Simulation summary

The (311) surface of Cs2CdSn (Cmcm) was studied in r2SCAN+rVV10 (remark: perhaps lowered by a distortion), where its surface energy equals 0.40 J m⁻².

The (0001) face of GeSbTe (#156) was studied in r2SCAN+rVV10, where its surface energy equals 0.22 J m⁻².

Within r2SCAN, the (111) face of Gd₂Te₂O₇ (#227) (remark: perhaps lowered by a distortion) is found to have a surface energy of 0.17 J m⁻².

The (100) face of CaCd₂(O₂)₃ (#61) was studied in r2SCAN, where its surface energy equals 0.69 J m⁻².